DFT results

crystal; space group; theory; result
MnSSe4Zn4; Imm2; r²SCAN + spin-orbit coupling; "local orbital moment on Mn for spin quantisation along the a axis 0.011 μB; local orbital moment on Mn for spin quantisation along the c axis 0.008 μB"
CrRu6Sc5; Immm; r²SCAN + spin-orbit coupling; "Cr orbital magnetic moment (spin quantization axis along b) 0.003 μB; local orbital moment on Cr for spin quantisation along the a axis 0.000 μB"
FeNi5; C2/m; r²SCAN + spin-orbit coupling; "iron orbital moment m_orb for the [0.13 0 1] spin direction 0.054 μB; Fe orbital magnetic moment (spin quantization axis along b) 0.050 μB"
Fe2LaPSi; I4mm; r²SCAN + spin-orbit coupling; "orbital moment μL of Fe with magnetisation parallel to [1 −1 0] 0.068 μB; orbital moment μL of Fe with magnetisation parallel to [110] 0.062 μB"
HfTiMnFe; P4mm; r²SCAN + spin-orbit coupling; local orbital moment on Fe for spin quantisation along the a axis 0.045 μB
AlCo3Y2; P6_3/mmc; r²SCAN + spin-orbit coupling; "local orbital moment on Y for spin quantisation along the c axis -0.006 μB; local orbital moment on Y for spin quantisation along the a axis -0.013 μB"
Fe4GaGe3; R3; r²SCAN + spin-orbit coupling; "local orbital moment on Ga for spin quantisation along the c axis 0.000 μB; local orbital moment on Ga for spin quantisation along the a axis -0.003 μB"
S4Ti3V; P2/m; r²SCAN + spin-orbit coupling; "vanadium orbital moment m_orb for the [0.03 0 1] spin direction -0.019 μB; V orbital magnetic moment (spin quantization axis along b) -0.017 μB"
NbFe4P2; P42/mnm; r²SCAN + spin-orbit coupling; "local orbital moment on Nb for spin quantisation along the c axis 0.010 μB; local orbital moment on Fe for spin quantisation along the c axis 0.056 μB; local orbital moment on Nb for spin quantisation along the a axis -0.001 μB; local orbital moment on Fe for spin quantisation along the a axis 0.051 μB"
CoCrNiRh; Pmmm; r²SCAN + spin-orbit coupling; local orbital moment on Rh for spin quantisation along the c axis 0.047 μB
CoMnRb2S4; Fddd; r²SCAN + spin-orbit coupling; "local orbital moment on Mn for spin quantisation along the c axis 0.015 μB; local orbital moment on S for spin quantisation along the c axis 0.003 μB; Co orbital magnetic moment (spin quantization axis along b) 0.070 μB; Mn orbital magnetic moment (spin quantization axis along b) 0.014 μB; S orbital magnetic moment (spin quantization axis along b) 0.002 μB"
B4Co2Sc; Immm; r²SCAN + spin-orbit coupling; "cobalt orbital moment m_orb for the [0 1 −0.42] spin direction 0.041 μB; local orbital moment on Co for spin quantisation along the a axis 0.024 μB"